indium vacancy with 3 incorporated hydrogen atoms near the interface of amorphous HfO₂ on amorphous In₂O₃, 3.0 Å from interface 1 on the amorphous In₂O₃ side / HISS (remark: one site in one model; includes a wider rearrangement of the stack; an unsure charge correction; the same calculation in HSE06 missed its lab check) / (+6/+2) charge transition level above the VBM of amorphous In₂O₃: 1.81 eV
the aqueous oxidation of the Si-H bond of SiH-H on an edge of a ten-atom cage cut from silicon and capped with H, as on a (100) face (a cluster model of silicon) by H2O2 with NH3, 3 further explicit waters, etchant at 1 mol/L, its parts already together, multistep oxidation / PBE0-D3(BJ)/SMD//B3LYP-D4 (remark: this method missed its lab check) / G(reactant complex) − G(separated reactants) at 25 °C: 28.6 kJ/mol / Gibbs free energy change at 25 °C from the separated reactants to transition state 1 (Si-O bond-forming step): 63.2 kJ/mol / free energy of the adduct intermediate relative to the isolated reactants at 25 °C: 50.4 kJ/mol / ΔG‡ of TS2 for H transfer with O–H formation, Si–H cleavage and O–O cleavage at 25 °C, measured from the separated reactants: 91.9 kJ/mol / Gibbs free energy of the product complex relative to the separated reactants at 25 °C: -391.4 kJ/mol
interstitial O near the interface of SiO2 on Si(001) (model 3), 2.4 Å into the amorphous SiO2 from interface 1, bonded to 2 Si at charge 0, bonded to 2 Si at charge -2, Fermi level at the VBM of Si, against O2 molecules / HSE06 (remark: one site in one model; the defect moves or rebonds away from this site; its depth differs with its charge; not checked against measurements) / E^f (q = -1): 1.73 eV
TaN (space group P6̄2m), V_N–I complex, I coordinated by 5 Ta and 6 N / RPBE on rescaled r2SCAN geometries (remark: not checked against measurements; the small cell strains the interstitial, raising its energy; the small cell strains the trapped impurity, raising its energy) / vacancy trapping energy of interstitial iodine neglecting zero-point energy (positive when trapping is favorable): 3.16 eV / E_b(I–vacancy) for interstitial I (positive = bound, incl. r²SCAN ZPE): 3.16 eV
beta-Ga₂O₃, complex formed by O-site S and O-site S (S_O–S_O), most favourable atomic arrangement for each defect charge / HSE06 (remark: not checked against measurements) / min eig(P_ij), elastic dipole tensor, q = +2, E_F − E_VBM = 0 (positive for expansion): 12.1 eV / middle of the three eigenvalues of the elastic dipole P, charge state q = +2, Fermi level pinned at the VBM, P > 0 for expansion: 24.2 eV / largest eigenvalue of the defect force-dipole tensor at charge +2, with the Fermi level at the valence band edge (positive when the defect expands the lattice): 33.6 eV
Si, complex formed by substitutional Au and substitutional Ge (Au_Si–Ge_Si), charge +1, spin 1, about Cs symmetry, nucleus: Si with 4 Si at 2.35 to 2.36 Å, 5.94 Å from the atom with the most spin, mean of 4 alike / r2SCAN on HSE06 geometries (remark: the ground state is unsure) / site spin magnetisation (Voronoi-cell integration): 0.033 electrons
amorphous mixed oxide of indium, gallium and zinc in the atomic proportions 1:3:6, O atom (bonded to 1 In, 1 Ga and 2 Zn; 3.26 Å from the defect) at interstitial H (charge -1; as a hydroxyl; nearest metals Zn at 2.6 Å, Zn at 2.6 Å, Zn at 2.6 Å, Ga at 2.6 Å and Zn at 2.8 Å) / r2SCAN (remark: not checked against measurements; a learned potential made the glass; it may ionize in a larger cell; metals trap two of the electrons, and in HSE06 such forms are almost never as stable as charge +1; includes a lasting rearrangement of the glass; without the cell's charged background, about 0.2 eV higher per unit of positive charge; with the core hole its sign may differ) / initial-state oxygen 1s core-electron binding energy minus its mean value in the film without defects: 0.02 eV / initial-state contribution to the O 1s binding energy shift, referenced to the same atom with no defect present: -0.26 eV
polar orthorhombic (Pca21) Hf0.5Zr0.5O2 with Sr on 3.12% of the cation sites and compensating vacancies on 1.56% of the O sites, (111) film at +1% biaxial strain, one quasi-random Zr16Hf15SrO63 cell, uniform polarization reversal with the polar and spacer layers swapping roles / HSE06 on r2SCAN+rVV10 geometries / theoretical E_gap (at the transition state): 5.45 eV
AgCl (100) surface, reaction Ag(py)* + pyridine(g) → Ag(py)2* (py = pyridine) at a top Ag atom (originally bonded to 4 Cl), 1.81 nm² surface cell / RPBE//r2SCAN+rVV10 (remark: not checked against measurements; a state may be metastable; the whole slab distorted, so it may not be the real surface) / reaction energy of the ligand uptake step: -0.03 eV
SiC (space group P6₃mc), interstitial Ni atom at the C-type core of the Frank partial of vacancy character, 4H polytype, b = 1/4[0001], ξ along ⟨11-20⟩, faulted (0001) plane, lowest-energy core among those searched, 12.3 Å line length per defect / r2SCAN / nearest-neighbor distance of Ni at the dislocation core, charge state 0: 2.00 Å / Löwdin atomic charge of Ni at the dislocation core (defect charge state 0): 0.74 e / core-centre distance of the minimum-energy site, charge 0: 1.4 Å / Voronoi excess volume, before segregation, of its most favourable core site at charge 0: 1.8 %
single C atom on free-standing graphene, V6 pore, 6 rim C–H terminations (one H per rim atom) / HSE06-D3(BJ) on r2SCAN+rVV10 geometries (remark: r2SCAN+rVV10 missed the one such barrier measured; changing places with one of the sheet's atoms may be far easier; partly strain, at r2SCAN+rVV10's lattice constant) / transition-state energy for permeation relative to the free atom: -1.70 eV / relative energy of the penetration transition state, pristine-sheet adatom reference: -0.74 eV
ZnInGaO₄ (space group R3m), Zn-site Al (Al_Zn), ordered host, 1×10²⁰ defects per cm³ in charge state +1, at 300 K, within the RTA, excluding free-carrier scattering / HSE06 (partly with r2SCAN force constants) + T-matrix and Boltzmann transport (remark: the same calculation in r2SCAN missed its lab check on dopants that give free carriers; the defect's scattering is probably a little low; the real, disordered material conducts heat much less well) / mean free path below which phonons carry 50% of the heat: 170 nm
O vacancy with 2 added H atoms near the amorphous Al₂O₃/bixbyite In₂O₃(001) interface, 0.1 Å from interface 1 on the amorphous Al₂O₃ side / HSE06 (remark: one site in one model; includes a wider rearrangement of the stack; not checked against measurements) / energy required to remove 2 H as free atoms, with the charge staying at 0: 3.00 eV
the reaction Ru(Me-amd)2(CO)2* → Ru(Me-amd)2(CO)* + CO* on Ru(10-15) precovered with 10.6 B per nm², 1.69 nm² cell, Me-amd: N,N'-dimethylacetamidinate / optB88-vdW//rev-vdW-DF2 (remark: the same calculation in rev-vdW-DF2 missed its lab check on clean surfaces' barriers; the barrier may be far too high, as the path may not begin at the reactant's lowest pose; the saddle has no imaginary mode on a rigid slab; the surface itself rearranges; the search may have missed a lower arrangement of the layer; it binds differently on the clean surface) / transition-state destabilization relative to the clean surface, both energies referenced to the gas (positive = less stable): 2.15 eV
cubic ZnS (F-43m) with I on 1.56% of the S sites (4.0×10²⁰ cm⁻³), periodic array of neutral dopants, at the undoped r2SCAN lattice, no spin-orbit coupling / LAK on r2SCAN geometries (remark: the same calculation in HSE06 missed its lab check) / theoretical E_g(doped) − E_g(undoped), taken between host-like band edges: -0.001 eV
P diffusion along the Si-terminated 3C-SiC(111)/Ir(111) coincidence interface, periodic interface cell with 4:3 surface cells, 30° between the lattices, SiC strain 1.9% × 1.9% / PBEsol (remark: the same calculation in r2SCAN missed its lab check; an idealized interface) / relative stability of substitutional P (energy above the lowest-energy P state there): 0.00 eV / energy of the P_Ir–V_Ir pair relative to the most stable P state there: 1.14 eV / E(P interstitial or interstitialcy) − E(most stable P state there): 1.91 eV
Ni₂Si (space group Pnma), V_Ni–Ar complex, lowest in energy of the symmetry-distinct Ni sites / r2SCAN (remark: not checked against measurements; the whole cell distorts with the interstitial, so it may depend much on the cell's size; the small cell strains the interstitial, raising its energy; includes the vacancy's move to another kind of site) / base-10 logarithm of the number of vacancies per host atom needed to bind half of the argon atoms at 100 °C: -41.8 / base-10 logarithm of the number of vacancies per host atom needed to bind half of the argon atoms at 400 °C: -23.2 / base-10 logarithm of the number of vacancies per host atom needed to bind half of the argon atoms at 800 °C: -14.5
GaAs, complex formed by As-site Si and Ga-site Sn (Si_As–Sn_Ga), charge 0, atom: Sn with 1 Si at 2.53 Å and 3 As at 2.61 Å, part of the defect / r2SCAN / ground-state Bader charge of Sn: 0.61 e
alpha-Al₂O₃, Al-site Os (Os_Al), charge 0, spin 1/2, about C3 symmetry, nucleus: Os with 6 O at 2.02 to 2.04 Å, part of the defect and with the most spin / r2SCAN on HSE06 geometries / site spin magnetisation (Voronoi-cell integration): 0.765 electrons
reaction N₂O* → N₂* + O* on Ir(111) precovered with 1.9 hfac per nm², 1.61 nm² cell, hfac: hexafluoroacetylacetonate / rev-vdW-DF2 (remark: this method missed its lab check on clean surfaces' barriers) / E_TS − E_IS, with the adsorbed reactant as initial state: 0.05 eV / reverse activation energy relative to the separately adsorbed products: 2.19 eV / apparent activation energy relative to the gas-phase reactant: -0.39 eV
the gas-phase ligand exchange Si(CH3)3(N(CH3)2) + SiCl(CH3)3 → SiCl(CH3)2(N(CH3)2) + Si(CH3)4 / ωB97X-D3(BJ) / entropy change of the reaction at 298 K and 1 bar: -15.8 J/(mol K) / vibrational zero-point term in Δ_rH: 1.3 kJ/mol
a-In-Ga-O (cation ratio In:Ga = 1:5), O atom (neighbours Ga at 1.85 Å (which has 4 O), Ga at 1.96 Å (4 O), Ga at 1.97 Å (4 O); 1.74 Å from the defect) at an O vacancy with one H 3.0 Å away (charge 0; as H on metal; the missing O was bonded to 3 Ga; the metals nearest to the vacant site are Ga at 1.6 Å, Ga at 1.8 Å, Ga at 2.2 Å, Ga at 3.5 Å and Ga at 3.5 Å) / r2SCAN (remark: a learned potential made the glass; this form is never the stable one in HSE06) / s-projected atomic spin population (PAW sphere): 0.011 electrons / p-orbital spin population in the atom's PAW sphere: 0.057 electrons
bulk diffusion of B in Cu / RPBE (remark: the same calculation in r2SCAN missed its lab check) / E_a (diffusion, incl. any defect formation): 0.88 eV
bare Co(0001), Cl atom (in Cl3OW; bonded to W) of reacted WOCl4 (split into Cl3OW (on Co) and Cl (on Co)), coverage 1.19 per nm² / r2SCAN ΔSCF on r2SCAN+rVV10 geometries (remark: its lab check passed, but had no case like this; other products may be lower) / Cl 2p3/2 core-level binding energy relative to E_F (calibrated against one experimental peak): 198.17 eV